Calculated properties

At the r2SCAN+rVV10 level, a Se atom (bonded to 4 W of the surface) of reacted H2Se (split into Se (on W) and 2 × H (on W)) on uncovered (110) face of tungsten (coverage 0.88 × 10¹⁴ cm⁻²) (remark: other products may be lower) shows a shortest Se–W bond length to the surface of 2.53 Å, a longest Se–W bond length to the surface of 2.91 Å and a height relative to the topmost heavy atom of the surface before adsorption of 1.9 Å.